First-principles data

wurtzite Al0.75Sc0.25N with Y on 16.7% of the cation sites, (0001) film at +3% biaxial strain, one quasi-random Al28Sc12Y8N48 cell, lowest unconstrained path found for polarization reversal in 48 formula units; PBEsol (remark: not checked against measurements); ΔEsw (switching barrier) 27.3 meV per formula unit
ZnCl₂ in its bulk form in Pna21, etch reaction ZnCl2(s) + 2 HNMe2(g) → Zn(NMe2)2(g) + 2 HCl(g); RPBE//r2SCAN+rVV10 (remark: only r2SCAN+rVV10 has a lab check's verdict); total reaction energy per atom removed 3.02 eV
a Si vacancy near the interface of Si4O5N2 on Si(001), 5.0 Å into the Si from interface 2, at a site bonded to 4 Si, Fermi level at the VBM of Si, against Si; HSE06 (remark: one site in one model; the defect moves or rebonds away from this site; not checked against measurements); E_f (q = -1) 3.28 eV
amorphous SiO2 with 4.1 OH per nm², reaction O-H* + Ru(EtCp)2 → O-Ru(EtCp)* + EtCpH (Ru(EtCp)2 = bis(ethylcyclopentadienyl)ruthenium) at a full inhibitor layer of butanoic acid (bound by nPrCOOH + OH* → C4H7O2* + H2O; 3.4 per nm²), 1.45 nm² cell; r2SCAN+rVV10 (remark: not checked against measurements; one patch of a glass that a learned potential made; the slab has a lower form); reaction energy with the products still adsorbed, referenced to the separated reactants 1.83 eV; ΔE, separated reactants → separated products 2.20 eV
wurtzite AlN in P63mc, P on Al's site, charge +2, no free-carrier scattering, 1e20 defects/cm³, averaged over directions; PBEsol (partly with r2SCAN force constants) + T-matrix and Boltzmann transport (remark: the same calculation in r2SCAN missed its lab check on dopants that give free carriers; the defect's scattering is probably a little low); lattice thermal conductivity at room temperature with a boundary scattering length of 20 nm 30.6 W/m-K; lattice thermal conductivity at room temperature with a boundary scattering length of 100 nm 74.1 W/m-K; lattice thermal conductivity at room temperature with a boundary scattering length of 1000 nm 150 W/m-K
NiSi₂ in No. 225, randomly distributed substitutional Ni on Si sites, 9% of Si sites, equivalent to 5.8 per 100 total lattice sites; r2SCAN on PBEsol geometries; approximate relative contribution of nickel to the PDOS at EF 76 %; approximate relative contribution of silicon to the PDOS at EF 24 %
Si–H bond cleavage by H2O in the Si(GeH₃)(OH)₂–H cluster model of SiGe in aqueous solution, microsolvated by 3 additional waters, in pure water, associative channel; r2SCAN-D4/SMD//B3LYP-D4 (remark: this method missed its lab check); ΔG of the reactant complex vs. separated reactants (25 °C) 2.5 kJ/mol; relative Gibbs energy of the intermediate adduct (25 °C, separated reactants taken as zero) 74.2 kJ/mol; relative Gibbs energy of TS2 (Si-H cleavage and H transfer, 25 °C, separated reactants = 0) 73.8 kJ/mol; Gibbs energy ΔG of the post-reactive complex relative to the reactants at infinite separation (25 °C) -74.7 kJ/mol
the gas-phase dissociative electron attachment e⁻ + IrCp(CO)(CNMe) → Ir(CO)(CNMe) + Cp⁻, CNMe: methyl isocyanide; B2GP-PLYP-D3(BJ)//ωB97X-D3(BJ) (remark: not checked against measurements); thermodynamic threshold (T = 0 K) 2.26 eV
gaseous TiF4(NH3), name: amminetetrafluorotitanium; PBE0-D3(BJ)//ωB97X-D3(BJ) (remark: not checked against measurements); vertical ionization energy 12.42 eV; IE_ad (cation made up of loosely associated fragments) 10.20 eV; vertical EA 0.31 eV; EA_ad 1.02 eV; vertical photodetachment energy of the anion 1.93 eV
gas-phase dissociative electron attachment e⁻ + Hf(MeCp)2(OMe) → Hf(MeCp)(OMe) + MeCp⁻; PBE0-D3(BJ)//ωB97X-D3(BJ) (remark: not checked against measurements); thermodynamic threshold (T = 0 K) 2.81 eV
HfN in No. 225, molybdenum diffusion by exchange with a vacancy, substitutional on the Hf site, paired with V_Hf; optB86b-vdW on r2SCAN geometries (remark: not checked against measurements; activation energies built on it missed their lab check); activation energy for migration in three dimensions 4.35 eV; E_saddle,max (solute hops) − E_min (solute–vacancy pair) 4.35 eV
low-density amorphous InGaZnO₄ (4.75 g/cm³), In atom (neighbours O at 2.07, 2.09, 2.17, 2.18 and 2.28 Å; nearest metal Ga at 3.01 Å; 4.96 Å from the defect) at an O vacancy (charge +1; the missing O was bonded to 2 Ga and 1 Zn; nearest metals Ga at 1.7 Å, Ga at 1.9 Å, Zn at 2.3 Å, Ga at 3.6 Å and In at 3.8 Å); LAK on r2SCAN geometries (remark: a learned potential made the glass; this form is never the stable one in HSE06); s-orbital spin population in the atom's PAW sphere 0.004 electrons; spin-up minus spin-down p occupancy of the atom's PAW sphere 0.002 electrons; d-projected spin population within the atomic PAW sphere 0.000 electrons
antipolar o-HfO₂ (211) film (Pbca, freestanding, 5 cation layers thick), indexed with a = 10.0 Å, b = 5.2 Å, c = 5.0 Å, coverage of 4 H₂O per 89 Å² on each surface; r2SCAN+rVV10 (remark: not checked against measurements; sensitive to the arrangement of H); (d_1,2 − d_bulk)/d_bulk for cation planes numbered from the face with higher E_vac 0.6 %; (d_2,3 − d_bulk)/d_bulk for cation planes numbered from the face with higher E_vac 0.1 %; (d_3,4 − d_bulk)/d_bulk for cation planes numbered from the face with higher E_vac 0.1 %; (d_4,5 − d_bulk)/d_bulk for cation planes numbered from the face with higher E_vac -0.2 %
reaction Ni(O)H(g) + e⁻ → NiO⁺(g) + H⁻(g) + e⁻; B2GP-PLYP-D3(BJ)//ωB97X-D3(BJ) (remark: not checked against measurements; a ground state's spin is unsure); thermodynamic threshold (T = 0 K) 10.25 eV
a-In-Ga-O (cation ratio In:Ga = 3:1), O atom (bonded to 4 In; 3.40 Å from the defect) at an O vacancy holding one H (charge -1; as H on metal; the missing O was bonded to 3 In and 1 Ga; nearest metals Ga at 1.6 Å, In at 2.3 Å, In at 2.6 Å, In at 3.0 Å and In at 3.6 Å); r²SCAN (remark: not checked against measurements; a learned potential made the glass; it may ionize in a larger cell; metals trap two of the electrons, and in HSE06 such forms are almost never as stable as charge +1; without the cell's charged background, about 0.2 eV higher per unit of positive charge; with the core hole its sign may differ); O 1s binding energy shift in the initial-state approximation, relative to the O mean in the pristine film -0.22 eV; defect-induced initial-state shift in the O 1s binding energy of the same atom -0.02 eV
antipolar o-ZrO₂ (Pbca) with uncompensated V_O on 1.56% of O sites, relaxed lattice, Zr₃₂O₆₃ simulation cell; r2SCAN+rVV10; effective coordination number of zirconium 6.7; mean Zr bond length 2.148 angstrom; effective coordination number of oxygen 3.4; mean O bond length 2.146 angstrom